Computed values

Task: estimate the DFT-PBEsol result for a (010)-oriented surface of Ta2AsP (Imm2) (film thickness 10.2 Å).
Answer: density of states N(E) averaged over approximately EF ± 0.2 eV 0.521 states/eV per atom

Q: What does DFT (LDA) give for the (111) surface of Pd3In (Pm-3m) (4.5 Å film)?
A: The density of states N(E) averaged over approximately EF ± 0.2 eV is 0.925 states/eV per atom.

Q: What does revPBE give for a (0001)-oriented surface of ZrCu2P2 (P-3m1) (film thickness 12.2 Å)?
A: The density of states N(E) averaged over approximately EF ± 0.2 eV is 0.172 states/eV per atom.

Q: What does DFT-PBE give for a (10-11)-oriented surface of mitrofanovite Pt3Te4 (R-3m) (film thickness 10.3 Å)?
A: The density of states N(E) averaged over approximately EF ± 0.2 eV is 0.526 states/eV per atom.

Q: What does DFT (r2SCAN) give for the (100) surface of SrLaCuO4 (I4mm) (5.7 Å film) (remark: doubtful)?
A: The density of states N(E) averaged over approximately EF ± 0.2 eV is 0.215 states/eV per atom.

Task: estimate the DFT-PBE result for the (001) surface of PdTeSe (C2/m) (17.3 Å film).
Answer: density of states N(E) averaged over approximately EF ± 0.2 eV 0.356 states/eV per atom

Q: What does DFT-PBEsol give for a (10-10)-oriented surface of Cu2Ag (P-3m1) (film thickness 9.3 Å) (remark: doubtful: the k-mesh, or the interpolation on it, may be too coarse)?
A: The density of states N(E) averaged over approximately EF ± 0.2 eV is 0.329 states/eV per atom.

Task: estimate the DFT-PBE result for the (110) surface of TiAgAl2 (P4/mmm) (10.2 Å film).
Answer: density of states N(E) averaged over approximately EF ± 0.2 eV 0.653 states/eV per atom

Q: What does DFT (LDA) give for a (110) surface slab of FeRu (with a thickness of about 8 Å)?
A: The density of states N(E) averaged over approximately EF ± 0.2 eV is 1.481 states/eV per atom, the spin polarization ratio near the Fermi energy is -20.13 % and the maximum spin magnetic moment on a single atom is 2.700 μ_B.

Task: estimate the DFT-PBE result for the (010) surface of Pt2GeSi (Pmc21) (6.1 Å film).
Answer: density of states N(E) averaged over approximately EF ± 0.2 eV 0.537 states/eV per atom

Task: estimate the DFT-PBEsol result for Sn2AuPd2 (P3m1).
Answer: density of states N(E) averaged over approximately EF ± 0.2 eV 0.335 states/eV per atom

Task: estimate the DFT-PBEsol result for a (001)-oriented surface of MnP-type platinum monosilicide (film thickness 8.9 Å) (remark: doubtful).
Answer: density of states N(E) averaged over approximately EF ± 0.2 eV 0.430 states/eV per atom

Task: estimate the optB88-vdW result for a (100)-oriented surface of CoRh (Pmmn) (film thickness 5.2 Å).
Answer: density of states N(E) averaged over approximately EF ± 0.2 eV 1.519 states/eV per atom, spin polarization ratio near the Fermi energy -11.25 % and maximum spin magnetic moment on a single atom 1.824 μ_B

Task: estimate the PBE+D3(BJ) result for Ga2NP (R3m).
Answer: density of states N(E) averaged over approximately EF ± 0.2 eV 0.074 states/eV per atom

Task: estimate the DFT (r2SCAN) result for the (010) surface of WIrO4 (Cmmm) (6.7 Å film).
Answer: density of states N(E) averaged over approximately EF ± 0.2 eV 0.696 states/eV per atom

Q: What does DFT-PBEsol give for a (110)-oriented surface of L21 Ru2CrSi (film thickness 4.1 Å) (remark: not the ground state; doubtful)?
A: The density of states N(E) averaged over approximately EF ± 0.2 eV is 0.739 states/eV per atom.